Calculated properties

A surface As atom (bonded to 2 Ga and As; 1.0 Å above the adsorbate-free surface's top heavy atom) beside reacted SF6 (split into F3S (with no bond to the surface) and 3 × F (on Ga)) on bare, unpassivated (110) GaAs (adsorbate coverage of 0.74 per nm²) was studied in r²SCAN+rVV10 (remark: other products may be lower), where its shortest As–Ga bond length equals 2.55 Å, its max. As-Ga bond distance equals 2.62 Å and its As–As bond length equals 2.61 Å.